DFT results

[r2SCAN meta-GGA] Hf2Fe3Si (space group P63/mmc): occupation n_5d per Hf atom = 3.2, mean energy of the filled hafnium 5d states measured from the Fermi level = -2.53 eV, occupation n_3d per Fe atom = 6.8, mean energy of the filled iron 3d states measured from the Fermi level = -2.45 eV, occupation n_3p per Si atom = 3.2, mean energy of the filled silicon 3p states measured from the Fermi level = -3.99 eV
[r2SCAN meta-GGA] CaPd6Ag6 (space group Immm): occupation n_4d per Pd atom = 9.5, mean energy of the filled palladium 4d states measured from the Fermi level = -2.39 eV, occupation n_4d per Ag atom = 9.9, mean energy of the filled silver 4d states measured from the Fermi level = -4.45 eV
[r2SCAN meta-GGA] Fe5WSc2B2 (space group P4/mbm): occupation n_2p per B atom = 2.8, mean energy of the filled boron 2p states measured from the Fermi level = -3.77 eV
[r2SCAN meta-GGA] InSr2Ge (space group P21/m): occupation n_4p per Ge atom = 3.6, mean energy of the filled germanium 4p states measured from the Fermi level = -1.56 eV
[r²SCAN+rVV10] Bi2KCs2Br9 (space group P-3m1): occupation n_6p per Bi atom = 2.1, occupation n_4p per Br atom = 5.5, centroid of the occupied Br 4p PDOS (E_VBM = 0) = -1.60 eV
[r²SCAN+rVV10] AlMgAg2Se4 (space group I-4): occupation n_4d per Ag atom = 9.8, mean energy of the filled silver 4d states measured from the Fermi level = -3.30 eV, occupation n_3p per Al atom = 1.7, occupation n_4p per Se atom = 4.9, mean energy of the filled selenium 4p states measured from the Fermi level = -2.42 eV
[r2SCAN meta-GGA] CaRh2GaSi (space group I4mm): occupation n_3p per Si atom = 2.9, mean energy of the filled silicon 3p states measured from the Fermi level = -3.61 eV
[r²SCAN+rVV10] Cs2KSb2Cl9 (space group P-3m1): occupation n_5p per Cs atom = 6.0, centroid of the occupied Cs 5p PDOS (E_VBM = 0) = -7.71 eV, occupation n_3p per K atom = 6.0, centroid of the occupied K 3p PDOS (E_VBM = 0) = -13.87 eV, occupation n_5s per Sb atom = 1.9, centroid of the occupied Sb 5s PDOS (E_VBM = 0) = -7.73 eV
[r²SCAN+rVV10] NbS2 (space group P-6m2): occupation n_4d per Nb atom = 4.0, occupation n_3p per S atom = 4.4, centroid of the occupied S 3p PDOS (E_VBM = 0) = -3.00 eV
[r2SCAN meta-GGA] Ta3Nb2Pt (space group P4/mmm): occupation n_5d per Ta atom = 3.9, mean energy of the filled tantalum 5d states measured from the Fermi level = -2.17 eV, occupation n_4d per Nb atom = 4.4, mean energy of the filled niobium 4d states measured from the Fermi level = -1.88 eV, occupation n_5d per Pt atom = 8.8, mean energy of the filled platinum 5d states measured from the Fermi level = -4.41 eV
[r2SCAN meta-GGA] CaEu2Al2Ge4 (space group C2/m): occupation n_4s per Ge atom = 1.3, mean energy of the filled germanium 4s states measured from the Fermi level = -8.69 eV, occupation n_4p per Ge atom = 3.1, mean energy of the filled germanium 4p states measured from the Fermi level = -2.74 eV
[r2SCAN meta-GGA] AuGeAs2 (space group I-42d): occupation n_5d per Au atom = 9.5, mean energy of the filled gold 5d states measured from the Fermi level = -4.64 eV, occupation n_4s per Ge atom = 1.4, mean energy of the filled germanium 4s states measured from the Fermi level = -9.28 eV, occupation n_4p per Ge atom = 2.4, occupation n_4s per As atom = 1.7